- monoclinic HfO2 (P21/c), Sc on Hf's site next to a vacancy of O, charge +2, spin 1/2, on the O site with 3 Hf at a mean 2.08 Å, about C1 symmetry, nucleus: Hf with 6 O at 2.02 to 2.22 Å, 3.61 Å from the atom with the most spin: r²SCAN on HSE06 geometries (remark: the isotropic part lacks core polarization) Hf-177 isotropic HFCC -4.75 MHz, ¹⁷⁷Hf anisotropic hyperfine parameter b (A∥ = a + 2b) 0.23 MHz